Calculated properties

With RPBE//r2SCAN+rVV10, we obtain for the reaction Al* + 3 F* + 2 Hacac(g) → Al vacancy + AlF(acac)2(g) + 2 HF(g) at a top Al atom (originally bonded to 3 F and 3 O) on fluorinated α-Al2O3(0001), with 10.2 F per nm² (in a rebuilt form of the surface, 1.37 nm² cell) (remark: r2SCAN+rVV10 missed its lab check on which materials etch; the starting site has a lower form; the surface has many rebuilt forms, and lower ones may exist) an overall reaction energy per atom removed of 2.33 eV.
Calculations on gas-phase negative ion formation via e⁻ + SnCl3(NC4H8) → SnCl2(NC4H8)⁻ + Cl (ligand: pyrrolidino) with PBE0-D3(BJ)//ωB97X-D3(BJ) (remark: not checked against measurements) yield a thermochemical threshold energy at 0 K of 0.21 eV.
Calculations on Ge–Si bond oxidation in Ge(OH)2F-SiH3 (SiGe model cluster) by aqueous HO2⁻ (1 M etchant, +3 explicit H2O, multi-step oxidation) with PBE0-D3(BJ)/SMD//B3LYP-D4 (remark: this method missed its lab check) yield a Gibbs energy of the fourth transition state relative to the separated reactants (Si-O forms and 2 H transfers, 25 °C) of -12.8 kJ/mol, a Gibbs energy of the fourth intermediate relative to the separated reactants (with the bond broken and nothing in its place, 25 °C) of -36.0 kJ/mol, a Gibbs energy of the fifth transition state relative to the separated reactants (Si-O breaks and H transfer, 25 °C) of -33.4 kJ/mol, a Gibbs energy of the fifth intermediate relative to the separated reactants (with the bond broken and nothing in its place, 25 °C) of -80.1 kJ/mol, a Gibbs energy of the sixth transition state relative to the separated reactants (Ge-O forms, O-O breaks and H transfer, 25 °C) of -14.3 kJ/mol and a Gibbs energy of the product complex relative to the separated reactants (25 °C) of -464.8 kJ/mol.
With scalar-relativistic MP2, we obtain for the beryllium–yttrium neutral-atom pair in isolation (most stable electronic state found within the spin-unrestricted approach) (remark: unlike r2SCAN's) a net number of unpaired spins (0.25 Å apart) of 1.
With HISS, we obtain for the O-site Cl dopant in amorphous InGaZnO (In/Ga/Zn = 1/3/6) (on a fourfold-coordinated O site with Zn neighbors at 1.93, 1.98, 2.00 and 2.11 Å in the defect-free host) (remark: a learned potential made the glass; not checked against measurements; one site in one model) a transition level below conduction band (+1/-1) of -0.75 eV.
Calculations on a Zn atom (bonded to 5 O; to 4 O without the defect; 3.78 Å from the defect) at interstitial H (charge -1; as H on metal; nearest metals Ga at 1.6 Å, Zn at 2.1 Å, In at 3.1 Å, Zn at 3.2 Å and In at 3.3 Å) in amorphous In-Ga-Zn oxide (In:Ga:Zn = 3:1:2) with HSE06 on r2SCAN geometries (remark: such values missed their lab check; a learned potential made the glass; usually not the lowest form at this charge; includes a lasting rearrangement of the glass) yield a quadrupole coupling C_Q of ⁶⁷Zn of 23.8 MHz.
With LDA, we obtain for polar orthorhombic (Pca21) HfO2 with Sr on 3.12% of the cation sites and compensating vacancies on 1.56% of the O sites (in-plane cell vectors of the polar phase's (111) plane scaled by -1% biaxial strain, own orientation of lowest energy, one special quasi-random Hf31SrO63 cell) (remark: not checked against measurements) an energy relative to the polar Pca21 film of 0.0 meV per formula unit.
With r2SCAN, we obtain for an O atom (bonded to 3 Ga; 2.58 Å from the defect) at an O vacancy (charge 0; the missing O was bonded to 2 Ga and 1 Zn; nearest metals Ga at 1.6 Å, Ga at 1.8 Å, Zn at 2.5 Å, Ga at 3.0 Å and Ga at 3.3 Å) in amorphous ternary oxide containing gallium and zinc in a mole ratio of 5 to 1 (remark: not checked against measurements; a learned potential made the glass; with the core hole its sign may differ) an initial-state O 1s binding-energy shift (relative to its element's mean in the defect-free film) of 0.12 eV and an initial-state O 1s binding-energy shift (relative to the same atom without the defect) of 0.02 eV.
Calculations on the gas-phase reaction Cr(mmp)3 → Cr(mmp)2 + mmp (mmp: 1-methoxy-2-methyl-2-propoxo) with PBE0-D3(BJ) yield a shortest Cr-O distance to the leaving ligand in the reactant of 1.921 Å, a longest Cr-O distance to the leaving ligand in the reactant of 2.176 Å, a total Wiberg-Mayer bond order to the leaving ligand of 0.72, a Bader charge on the leaving ligand in the reactant of -0.67 e and an electronic dissociation energy to unrelaxed fragments of 467 kJ/mol.
Calculations on solid C9H21O3Sb (SMILES CC(C)[O][Sb]([O]C(C)C)[O]C(C)C) (molecular solid, Pbca (No. 61), 8 formula units per unit cell) with PBE0-D4//rev-vdW-DF2 (remark: the same calculation in rev-vdW-DF2 missed its lab check on differences between like compounds) yield a static sublimation energy (no vibrations) of 95.9 kJ/mol, a sublimation enthalpy at 298 K (estimated as the static energy minus 2RT) of 90.9 kJ/mol and a D4 dispersion part of the static sublimation energy of 90.2 kJ/mol.
With B2GP-PLYP-D3(BJ)//ωB97X-D3(BJ), we obtain for gaseous BCl3(OMe2) (name: trichloro(dimethyl ether)boron) (remark: not checked against measurements; an electronic state is unsure; not a one-electron transition, so may not be a spectrum's first strong band) an anion vertical detachment energy (the anion is in loosely held pieces) of 5.81 eV.
Calculations on cleavage of the WOBr–O bond in gas-phase WO2Br with r2SCAN-D4//ωB97X-D3(BJ) (remark: not checked against measurements) yield a bond dissociation energy at 0 K of 7.32 eV.
Calculations on an O atom (bonded to 2 In and 2 Zn; 3.45 Å from the defect) at interstitial H (charge +1; as a hydroxyl; nearest metals In at 2.3 Å, In at 2.5 Å, In at 2.6 Å, Ga at 2.6 Å and In at 3.2 Å) in amorphous oxide with a metal composition of In:Ga:Zn = 5:1:3 with r2SCAN (remark: not checked against measurements; a learned potential made the glass; without the cell's charged background, about 0.2 eV higher per unit of positive charge; with the core hole its sign may differ) yield an initial-state O 1s binding-energy shift (relative to its element's mean in the defect-free film) of -0.17 eV and an initial-state O 1s binding-energy shift (relative to the same atom without the defect) of 0.01 eV.
With r2SCAN on r2SCAN+rVV10 geometries, we obtain for tetragonal PbTiO3:Ta (Ta_Ti at a head-to-tail 90° DW, wall plane (101)) (q = +1, defect site (0.5, 0.5, 0.5) in the nonpolar parent cell, 89 Å² of wall per defect) (remark: not checked against measurements; the periodic cell distorts the wall's potential step; uncorrected for its images' field, which can attract the wall; a lower bound) a highest overall climb for the wall to pass the defect (easier direction) of 0.138 eV and a highest overall climb for the wall to pass the defect (harder direction) of 0.174 eV.
Calculations on the reaction MnH(CO)5⁺(g) → MnH(CO)4⁺(g) + CO(g) with ωB97M-V//ωB97X-D3(BJ) (remark: not checked against measurements; far from the other functionals; the double hybrid and the other functionals disagree; a ground state's spin is unsure) yield a dissociation energy at 0 K of 1.22 eV.
With LAK on r2SCAN geometries, we obtain for a Ga atom (bonded to 4 O; 2.50 Å from the defect) at an O vacancy (charge +2; the missing O was bonded to 1 Ga and 2 Zn; nearest metals Zn at 2.2 Å, Ga at 2.5 Å, Zn at 2.8 Å, Ga at 3.1 Å and Ga at 3.5 Å) in am-InGaZnO4 (remark: such values missed their lab check; a learned potential made the glass) a quadrupole coupling C_Q of ⁷¹Ga of 22.6 MHz.
Calculations on a vacant Hf site in ferroelectric orthorhombic HfO2 (charge -3, spin 1/2, about C1 symmetry, nucleus: Hf with 7 O at 2.03 to 2.26 Å, 3.2 Å from the atom with the most spin) with HSE06 (remark: this charge is never the stable one; the electron may be partly the host's own; the isotropic part lacks core polarization) yield an isotropic ¹⁷⁷Hf hyperfine coupling a of -2.98 MHz and an axial ¹⁷⁷Hf hyperfine coupling b (A∥ = a + 2b) of -0.13 MHz.
With B2GP-PLYP-D3(BJ)//ωB97X-D3(BJ), we obtain for gaseous Mo(CO)(PF3) (name: carbonyl(trifluorophosphine)molybdenum) (remark: not checked against measurements; a ground state's spin is unsure) a vertical ionization energy of 7.77 eV, an adiabatic ionization energy of 7.07 eV, a vertical electron affinity of 1.21 eV and an adiabatic electron affinity of 1.61 eV.
With transition-state theory on CCSD(T)//PBE0-D3(BJ), we obtain for the gas-phase reaction Sn(OEt)4 + NH3 → Sn(NH2)(OEt)3 + EtOH (remark: not checked against measurements; the saddle lies below the separated products; the barrier from the reactants' complex may be much higher) a log10 of the rate per molecule in s⁻¹ under 100 Pa of the co-reactant (200 °C) of 0.5, a log10 of the rate per molecule in s⁻¹ under 100 Pa of the co-reactant (300 °C) of 0.8 and a log10 of the rate per molecule in s⁻¹ under 100 Pa of the co-reactant (400 °C) of 1.1.
With optB86b-vdW on r2SCAN geometries, we obtain for vacancy-mediated Cu diffusion in WSi2 (I4/mmm, no. 139) (substitutional on the Si site, paired with V_Si) (remark: the same calculation in r2SCAN missed its lab check; may not be converged with the cell's size) an activation energy of diffusion at a fixed vacancy concentration of 1.04 eV.
Calculations on Ge–Si bond oxidation in Ge(OH)3-SiH3 (SiGe model cluster) by aqueous HO2⁻ (1 M etchant, +3 explicit H2O, multi-step oxidation) with ωB97M-V/C-PCM//B3LYP-D4 (remark: this method missed its lab check) yield a Gibbs energy of the reactant complex relative to the separated reactants (25 °C) of -9.6 kJ/mol, a Gibbs energy of the first transition state relative to the separated reactants (Si-O forms, 25 °C) of 2.8 kJ/mol, a Gibbs energy of the first intermediate relative to the separated reactants (with the bond whole, 25 °C) of -14.8 kJ/mol, a Gibbs energy of the second transition state relative to the separated reactants (Ge-Si breaks, 25 °C) of -5.2 kJ/mol, a Gibbs energy of the second intermediate relative to the separated reactants (with the bond broken and nothing in its place, 25 °C) of -76.4 kJ/mol and a Gibbs energy of the third transition state relative to the separated reactants (Si-O forms and H transfer, 25 °C) of -40.9 kJ/mol.
Calculations on one Ne atom in Si3N4 in non-crystalline form with transition-state theory on rev-vdW-DF2 on r2SCAN+rVV10 geometries (remark: not checked against measurements; a learned potential made the glass; uncertain by an order of magnitude or more; a real film may be far more permeable; in some cells the top is approximate, as no saddle converged) yield a log10 of the permeability in mol/(m s Pa) (dilute gas, 25 °C, median over 5 cells) of -89.0, a log10 of the permeability in mol/(m s Pa) (dilute gas, 200 °C, median over 5 cells) of -61.4, a log10 of the permeability in mol/(m s Pa) (dilute gas, 400 °C, median over 5 cells) of -47.4 and a log10 of the permeability in mol/(m s Pa) (dilute gas, 900 °C, median over 5 cells) of -33.2.
With ωB97M-V//ωB97X-D3(BJ), we obtain for the gas-phase dissociation tBuNH2⁺ → CH3C(CH2)(CH3)NH2 + H⁺ (parent molecule: tert-butylamine) (remark: not checked against measurements) a dissociation energy at 0 K of 9.24 eV.
With PBE0-D3(BJ)/SMD//B3LYP-D4 with no outer waters, we obtain for the aqueous conversion of [In(OH)(H2O)5]²⁺ (octahedral, singlet) to [In(OH)(H2O)4]²⁺ (trigonal bipyramidal, singlet) (balanced with H2O(l)) (remark: not checked against measurements) a standard Gibbs energy change at 25 °C of 22.7 kJ/mol.
With scalar-relativistic r2SCAN, we obtain for the hydrogen–tin neutral-atom pair in isolation (lowest electronic state identified) a highest occupied orbital energy (1.2 Å apart) of -4.41 eV, a highest occupied orbital energy (1.3 Å apart) of -4.37 eV and a highest occupied orbital energy (1.4 Å apart) of -4.35 eV.
With PBEsol ΔSCF on r2SCAN+rVV10 geometries, we obtain for an F atom (in F2N; bonded to N; one of 2 alike) of reacted NF3 (split into CH3F2N (with CH3 from the slab, with no bond to the surface) and F (on Si)) on amorphous SiO2 with 4.1 Si-CH3 groups/nm² (θ = 0.69 nm⁻²) (remark: not checked against measurements; one small patch, and a learned potential made the glass; other products may be lower) a core-level F 1s binding-energy shift (relative to F bonded to N in gaseous NF3) of -2.30 eV.
With r2SCAN+rVV10, we obtain for the antipolar Pbca polymorph of ZrO2 containing 12.5% aluminum in its cation sublattice and 6.25% fluorine in its anion sublattice (zero stress, one Zr28Al4O60F4 special quasirandom structure (SQS)) an effective coordination number of F of 1.9 and a mean bond length of F of 2.113 Å.
With r2SCAN+rVV10, we obtain for AbA-BcB-AbA-BaB-AcA-stacked 5-layer WS2 (atomic planes listed from the bottom, A/B/C for anions and a/b/c for cations) (remark: not checked against measurements) a mean electrostatic potential at layer 2's atoms minus layer 1's (from the bottom) of -46.2 mV, an electron transfer upward from layer 1 to layer 2 of 1.66 ×10¹² cm⁻², a mean electrostatic potential at layer 3's atoms minus layer 2's (from the bottom) of 54.5 mV, an electron transfer upward from layer 2 to layer 3 of -1.70 ×10¹² cm⁻², a mean electrostatic potential at layer 4's atoms minus layer 3's (from the bottom) of -0.3 mV and an electron transfer upward from layer 3 to layer 4 of 0.00 ×10¹² cm⁻².
With r2SCAN+rVV10, we obtain for (Al, Ta)-codoped t-HfO2 (P42/nmc) with dopants on 6.25% and 6.25% of cation sites, respectively (in-plane cell vectors of the polar phase's (001) plane scaled by -2% biaxial strain, own orientation of lowest energy, one special quasi-random Hf28Al2Ta2O64 cell) (remark: this method missed its lab check; the tetragonal cell is distorted, and is tetragonal only on average) a mean static permittivity (at fixed strain) of 23.6, a static permittivity normal to the film (at fixed strain, with its fourfold axis along the film's normal) of 17.0, a lowest principal static permittivity (at fixed strain) of 17.0, a middle principal static permittivity (at fixed strain) of 23.7 and a highest principal static permittivity (at fixed strain) of 30.2.
With a collision-limit estimate on PBE0-D3(BJ), we obtain for the gas-phase reaction Ru(acac)2(cod) → Ru(acac)2 + cod (acac: acetylacetonato, cod: 1,5-cyclooctadiene) (remark: not checked against measurements) a log10 of an upper bound on the high-pressure rate constant in s⁻¹ (200 °C) of -1.5, a log10 of an upper bound on the high-pressure rate constant in s⁻¹ (300 °C) of 2.6 and a log10 of an upper bound on the high-pressure rate constant in s⁻¹ (400 °C) of 5.4.
With transition-state theory on HSE06-D3(BJ)//r2SCAN+rVV10, we obtain for the reaction H* + H* → H2(g) (recombinative desorption) at neighbouring atoms of two dimers in one row (Si-H and Si-H) on otherwise clean Si(001)-2×1, with one As atom just under the site (2.36 nm² cell) (remark: r2SCAN+rVV10 missed its lab check on barriers; a bare dimer is flat rather than buckled in some state; its electronic state is in doubt; the path was followed in a higher electronic state) a log10 of the rate constant of crossing the barrier in s⁻¹ (400 °C) of -3.6, a log10 of the rate constant of crossing the barrier in s⁻¹ (600 °C) of 0.5, a log10 of the rate constant of crossing the barrier in s⁻¹ (800 °C) of 3.0 and a log10 of the rate constant of crossing the barrier in s⁻¹ (1000 °C) of 4.7.
With B3LYP-D4/C-PCM, we obtain for the third transition state in the aqueous cleavage of the Ti-N bond of Ti(OH)3-NH2 (a cluster model of the oxidised surface of a nitride of Ti) by HCl (3 further explicit waters, etchant at 1 mol/L, its parts already together, a path on which the metal first binds the new group; at this point: Ti-N breaks) a Ti-N distance (bond to the leaving group) of 2.966 Å and a magnitude of the imaginary frequency of 142 cm-1.